Computed values

## MgGaAlGe (Pm)
DFT-r2SCAN results
average QTAIM charge of Mg: 1.57 e
average QTAIM charge of Ga: -0.88 e
average QTAIM charge of Al: 0.82 e
average QTAIM charge of Ge: -1.51 e

## La2Cu4AlGe3 (P-4m2)
DFT-r2SCAN results
average QTAIM charge of La: 1.52 e
average QTAIM charge of Cu: -0.56 e
average QTAIM charge of Al: 1.11 e
average QTAIM charge of Ge: -0.64 e